Computed values

H/Ge(100)-(2×1) with H-Ge-Ge-H dimers, etch step (*Ge)2(*GeH)GeH + N2O(g) → (*Ge)2GeH-O-*GeH + N2(g) (N2O inserting O into the Ge-Ge dimer bond), A_cell = 1.28 nm² by HSE06-D3(BJ)//r2SCAN+rVV10 (remark: its k-points omit Γ, so the gap may be too wide) => lowest unoccupied energy level of the slab relative to vacuum after the reaction step and removal of any gaseous product -3.40 eV